Simulation summary

| Formula | Space group | Functional | Result |
|---|---|---|---|
| zinc(II) selenocyanate | P2_12_12_1 | r²SCAN | electronic dielectric constant 3.06; lowest Γ-point optical vibrational wavenumber 27 cm⁻¹; maximum zone-center phonon frequency with LO-TO splitting 2203 cm⁻¹ |
| HgPt2Zn | P4/mmm | GGA-PBE | formation energy from the elements -0.27 eV atom⁻¹ |